In on Si's site with added H near the interface of SiO2 on Si(001) (model 3), 3.4 Å into the Si from interface 1
functional: HISS
remark: one site in one model; shallow levels aren't counted
stable defect charge state q from VBM to CBM of Si: 0.00 e